Simulation summary

Within r²SCAN, Sr3MgIn12 (P4/mmm) (remark: metallic, and in good metals electrons carry most of the heat) is found to have a bulk over shear modulus of 1.78, a longitudinal sound speed of 2.94 km/s, a transverse sound speed of 1.66 km/s, a mean sound speed of 1.85 km/s, a Debye temperature of 182 K and a minimum lattice thermal conductivity of 0.38 W/(m K).

Ti2ON2 (No. 1) was studied in r²SCAN, where its bulk over shear modulus equals 2.02, its longitudinal sound speed equals 9.31 km/s, its transverse sound speed equals 5.09 km/s, its mean sound speed equals 5.67 km/s, its Debye temperature equals 772 K and its minimum lattice thermal conductivity equals 2.3 W/(m K).

NbCo2B (No. 14) was studied in r²SCAN (remark: metallic, and in good metals electrons carry most of the heat), where its bulk over shear modulus equals 1.61, its longitudinal sound speed equals 7.19 km/s, its transverse sound speed equals 4.19 km/s, its mean sound speed equals 4.65 km/s, its Debye temperature equals 626 K and its minimum lattice thermal conductivity equals 1.8 W/(m K).

Within r2SCAN+U, CuNi3O4 (No. 65) is found to have a bulk over shear modulus of 2.17, a longitudinal sound speed of 6.82 km/s, a transverse sound speed of 3.64 km/s, a mean sound speed of 4.07 km/s, a Debye temperature of 577 K and a minimum lattice thermal conductivity of 1.8 W/(m K).

Within r²SCAN, Sr2CaMg (No. 139) (remark: metallic, and in good metals electrons carry most of the heat) is found to have a bulk over shear modulus of 1.78, a longitudinal sound speed of 3.56 km/s, a transverse sound speed of 2.02 km/s, a mean sound speed of 2.24 km/s, a Debye temperature of 190 K and a minimum lattice thermal conductivity of 0.34 W/(m K).

Within r²SCAN, Mn6AlP4 (P-6m2) (remark: metallic, and in good metals electrons carry most of the heat) is found to have a bulk over shear modulus of 1.59, a longitudinal sound speed of 6.02 km/s, a transverse sound speed of 3.52 km/s, a mean sound speed of 3.91 km/s, a Debye temperature of 500 K and a minimum lattice thermal conductivity of 1.3 W/(m K).

Within r²SCAN, BaRh3Si2 (Imma) (remark: metallic, and in good metals electrons carry most of the heat) is found to have a bulk over shear modulus of 1.92, a longitudinal sound speed of 5.53 km/s, a transverse sound speed of 3.07 km/s, a mean sound speed of 3.42 km/s, a Debye temperature of 394 K and a minimum lattice thermal conductivity of 0.98 W/(m K).

Y2NiPt3Ge4 (No. 115) was studied in r²SCAN (remark: metallic, and in good metals electrons carry most of the heat), where its bulk over shear modulus equals 5.11, its longitudinal sound speed equals 4.14 km/s, its transverse sound speed equals 1.63 km/s, its mean sound speed equals 1.85 km/s, its Debye temperature equals 210 K and its minimum lattice thermal conductivity equals 0.60 W/(m K).

Within r²SCAN, Ti3Mn2Pd (No. 123) (remark: metallic, and in good metals electrons carry most of the heat) is found to have a bulk over shear modulus of 2.41, a longitudinal sound speed of 6.33 km/s, a transverse sound speed of 3.27 km/s, a mean sound speed of 3.66 km/s, a Debye temperature of 454 K and a minimum lattice thermal conductivity of 1.2 W/(m K).

CuIrF6 (No. 15) was studied in r²SCAN, where its bulk over shear modulus equals 2.25, its longitudinal sound speed equals 3.45 km/s, its transverse sound speed equals 1.82 km/s, its mean sound speed equals 2.04 km/s, its Debye temperature equals 265 K and its minimum lattice thermal conductivity equals 0.75 W/(m K).

Au4BiSb3 (No. 221) was studied in r²SCAN (remark: metallic, and in good metals electrons carry most of the heat), where its bulk over shear modulus equals 4.38, its longitudinal sound speed equals 3.14 km/s, its transverse sound speed equals 1.31 km/s, its mean sound speed equals 1.49 km/s, its Debye temperature equals 154 K and its minimum lattice thermal conductivity equals 0.39 W/(m K).

Within r²SCAN, Ca2(AsO4)Cl (No. 57) is found to have a bulk over shear modulus of 1.61, a longitudinal sound speed of 5.86 km/s, a transverse sound speed of 3.42 km/s, a mean sound speed of 3.79 km/s, a Debye temperature of 453 K and a minimum lattice thermal conductivity of 1.1 W/(m K).